Calculations on an O atom (bonded to 2 In and 1 Ga; 2.84 Å from the defect) at interstitial H (charge +1; as a hydroxyl; nearest metals In at 2.3 Å, Ga at 2.4 Å, Ga at 2.7 Å, In at 3.0 Å and In at 3.2 Å) in amorphous ternary oxide containing indium and gallium in a mole ratio of 2 to 1 with r²SCAN (remark: such values missed their lab check; a learned potential made the glass) yield a ¹⁷O C_Q of 5.69 MHz and a ηQ of 0.70. Calculations on interstitial oxygen near the interface between amorphous Al2O3 and the underlying amorphous SiO2 (a-SiO2, 5.6 Å from interface 1, bonding 1 O + 1 Si (charge +1) / 2 Si (charge -2)) with HSE (remark: one site in one model; not converged with the cell's size; this method missed its lab check) yield a thermodynamic charge-state transition energy (0/-2) measured from the valence band top of amorphous SiO2 of 3.92 eV and a thermodynamic transition level (0/-2), energy below the conduction band minimum of amorphous SiO2 of 3.56 eV.